DFT results

According to r2SCAN+rVV10, a Bi1 Pd1 Te1(11-23) slab in P6<sub>3</sub>/mmc, hexagonal (remark: perhaps lowered by a distortion) has a surface energy per unit area of 0.1 J/m^2.

At the r²SCAN level, Al1 Ti1 W2 in Fm-3m, cubic shows a total magnetic moment per atom of 0.1 μ_B/atom.

At the r²SCAN level, an Ag2 Na1 Te2(01-12) slab in P-3m1, trigonal shows a work function Φ of 4.8 eV.

According to r²SCAN, Sr2ZrGeO6 in Ima2 has a computed band gap of 3.5 eV.